Simulation summary

[HSE06+D3] CS2 (space group P42/mnm, no. 136) (remark: doubtful): hole mass (harmonic mean over directions) = 1.109 m_e
[HSE06] Ca3GeO5 (space group P-43m, no. 215), -1% biaxial strain in the (001) plane (remark: doubtful): hole mass (harmonic mean over directions) = 1.990 m_e
[r²SCAN] PbZnS2O8 (space group P-3): hole mass (harmonic mean over directions) = 2.350 m_e
[PBEsol+D3] Ca4As2HBr (space group R-3m): hole mass (harmonic mean over directions) = 0.611 m_e, shear modulus (Hill average) = 20.92 GPa, Young's modulus (Hill average) = 52.59 GPa, elastic constant C11 = 73.13 GPa, elastic constant C12 = 29.07 GPa
[PBEsol] BaZnO2 (space group P3121, no. 152), -2.4% biaxial strain in the (10-10) plane, other dimensions held (remark: doubtful): hole mass (harmonic mean over directions) = 3.270 m_e
[rVV10] C7H8O2Te (space group P-1), at 2 GPa (remark: doubtful: two programs disagree under rVV10): hole mass (harmonic mean over directions) = 1.814 m_e
[r2SCAN+D3(BJ)] C6H3F3 (space group C2/c), at 4.5 GPa (remark: doubtful): hole mass (harmonic mean over directions) = 3.792 m_e
[LDA] C7H7ClO4 (space group P-1, no. 2), at 1 GPa (remark: doubtful): hole mass (harmonic mean over directions) = 4.013 m_e
[rVV10] C2H2BClF3N (space group P-1), at 1 GPa (remark: doubtful: two programs disagree under rVV10): hole mass (harmonic mean over directions) = 3.963 m_e
[LDA] PbBrCl (space group Cmmm, no. 65): hole mass (harmonic mean over directions) = 0.907 m_e
[r²SCAN] CdSiO3 (space group P21/c), +2% uniaxial strain along [010] (remark: doubtful): hole mass (harmonic mean over directions) = 3.012 m_e
[r²SCAN] Ag2ZnSiSe2Te2 (space group C2, no. 5), +2% uniaxial strain along [100], other dimensions held (remark: doubtful): hole mass (harmonic mean over directions) = 0.263 m_e
[r²SCAN] In4Ga2P5As (space group P3m1, no. 156): hole mass (harmonic mean over directions) = 0.196 m_e
[PBEsol] Na4KI5 (space group R-3m, no. 166): hole mass (harmonic mean over directions) = 0.859 m_e
[N12] MnGe4Se5 (space group I4) (remark: not the ground state): hole mass (harmonic mean over directions) = 0.381 m_e, elastic constant C11 = 106.9 GPa, elastic constant C12 = 11.22 GPa, elastic constant C13 = 1.42 GPa, elastic constant C33 = 63.01 GPa, elastic constant C44 = -110.2 GPa
[rSCAN] KCu2PSe4 (space group I222, no. 23): hole mass (harmonic mean over directions) = 0.564 m_e